At the r²SCAN level, La4MnOSe6 (P6_3mc) (T/K = 300) shows an upper cut-off frequency enclosing 50% of the integrated spectral thermal conductivity κ(ω) for 100 nm grains of 38 1/cm and an upper cut-off frequency enclosing 90% of the integrated spectral thermal conductivity κ(ω) for 100 nm grains of 146 1/cm.